We ran r2SCAN on an O atom (bonded to 2 Ga and 1 Zn; 2.67 Å from the defect) at interstitial H (charge +1; as a hydroxyl; nearest metals Zn at 2.3 Å, Ga at 2.4 Å, Zn at 2.4 Å, In at 2.6 Å and Zn at 2.7 Å) in amorphous InGaZnO<sub>4</sub> generated with a cooling rate of 3 K/ps (remark: not checked against measurements; a learned potential made the glass; without the cell's charged background, about 0.2 eV higher per unit of positive charge; with the core hole its sign may differ) and found that its initial-state contribution to the O 1s binding energy shift from the average over O atoms in the defect-free film is -0.43 eV and its initial-state oxygen 1s core-electron binding energy minus that of the same atom without the defect is -0.05 eV.